DFT results

compound	space group	theory	E<sub>form</sub> [eV per atom]
GaSiO3	P-31m	r²SCAN	-2.5